{"compound": "Ag3AuSe2", "space_group": "R32", "system": "-1% uniaxial strain along [11-20]", "method": "r2SCAN+SOC", "E_strain [meV/atom]": 0.155, "applied uniaxial stress (σ > 0 for tension) [GPa]": -0.221}